{"formula": "formation of CH2CH2OH* and H* from CH3CH2OH* on the Rh(111) slab with EtCp preadsorbed at a surface density of 1.9 nm⁻²", "case": "1.57 nm² cell", "xc": "RPBE//rev-vdW-DF2", "transition-state energy relative to the separately adsorbed products [eV]": 0.49}
{"formula": "N2H4* → NH2NH* + H* on Mo(321) precovered with 10.8 F/nm²", "case": "1.11 nm² cell", "xc": "RPBE//rev-vdW-DF2", "transition-state energy relative to the separately adsorbed products [eV]": 1.08, "transition-state destabilization relative to the clean surface, both energies referenced to the gas (positive = less stable) [eV]": 0.93}
{"formula": "reaction Ru(dmbd)* → Ru(CH3C(CH)C(CH2)CH3)* + H* on Ru/Si-terminated CsCl-type RuSi(110) precovered with 14.4 Si per nm²", "case": "0.97 nm² cell, dmbd: 2,3-dimethylbutadiene", "xc": "RPBE//rev-vdW-DF2", "remark": "the surface itself rearranges; an adsorbed state may be short-lived; the barrier may be too high, as the path starts above the reactants' lowest state; the layer rearranges into a higher form than its reference, and a lower one may exist; the barrier may be too low, as DFT didn't follow the whole path", "transition-state energy relative to the separately adsorbed products [eV]": 1.49}
{"formula": "surface step H2* → 2 H* over the Si-terminated (112) facet of the tetragonal polymorph of WSi2 carrying 9.6 N per nm²", "case": "1.24 nm² cell", "xc": "RPBE//rev-vdW-DF2", "remark": "the surface itself rearranges; the layer has a lower arrangement that the search missed; counts from the reactant's rearranged layer; the top may be too high, as its layer is in a higher form than the reactant's; may include a further rebuilding of the surface", "transition-state energy relative to the separately adsorbed products [eV]": 4.05}
{"formula": "the reaction Si2H6* → 2 SiH3* on Co/Si-terminated CoSi(100) precovered with 1.9 (EtCp) per nm²", "case": "1.56 nm² cell", "xc": "optB88-vdW//rev-vdW-DF2", "remark": "the same calculation in rev-vdW-DF2 missed its lab check on clean surfaces' barriers; the barrier may be too high, as the path starts above the reactants' lowest state; a lower path, on which other bonds change too, may exist", "transition-state energy relative to the separately adsorbed products [eV]": 1.49, "transition-state level on the energy profile, with the gas-phase reactant as zero [eV]": -0.98}
{"formula": "NiCl2(ads) → NiCl(ads) + Cl(ads) on NiSi2(111) (Si termination, H precoverage 7.8 nm⁻²)", "case": "1.15 nm² cell", "xc": "optB88-vdW//rev-vdW-DF2", "remark": "the same calculation in rev-vdW-DF2 missed its lab check on clean surfaces' barriers; an adsorbed state may be short-lived; the layer rearranges into a higher form than its reference, and a lower one may exist", "transition-state energy relative to the separately adsorbed products [eV]": 0.86}
{"formula": "bond scission in SiH3CH3* to give CH3* and SiH3* on Si-terminated NbSi2(10-12) with a pre-existing Br adlayer of 6.5 atoms per nm²", "case": "1.53 nm² cell", "xc": "RPBE//rev-vdW-DF2", "remark": "the surface itself rearranges; the layer rearranges into a higher form than its reference, and a lower one may exist", "transition-state energy relative to the separately adsorbed products [eV]": 1.39, "transition-state level on the energy profile, with the gas-phase reactant as zero [eV]": 2.60}
{"formula": "reaction HCOOH* → HCO* + OH* on Ru(10-15) precovered with 2.4 Me-amd per nm²", "case": "1.69 nm² cell, Me-amd: N,N'-dimethylacetamidinate", "xc": "rev-vdW-DF2", "remark": "this method missed its lab check on clean surfaces' barriers; an adsorbed state may be short-lived", "transition-state energy relative to the separately adsorbed products [eV]": 1.31}